[Zn(C3H6NO2)(H2O)4]+ in aqueous media, octahedral, singlet, ligand bound by 1 amine N and 1 carboxyl O; ligand, in any protonation state: L-alaninate / B3LYP-D4/C-PCM with no outer waters / length of the bond between Zn and the carboxyl O of the ligand 2.067 angstrom / r(Zn–N_amine) 2.108 angstrom / min. Zn–water bond length 2.146 angstrom / largest Zn–Ow bond distance 2.205 angstrom